With PBEsol, we obtain for zircon scandium vanadate a shear modulus (VRH average) of 45.97 GPa, a Young's modulus (Voigt–Reuss–Hill average) of 125.9 GPa, a single-crystal elastic constant C11 of 270.6 GPa, a single-crystal elastic constant C12 of 84.65 GPa, a single-crystal elastic constant C13 of 106.9 GPa and a single-crystal elastic constant C33 of 309.4 GPa.